Simulation summary

compound, system, method, remark, electron work function [eV]
AlPN2, "Ge-for-Al substitution in a sheet, 12.5% Ge substitution", PBE+D3(BJ), doubtful, 4.39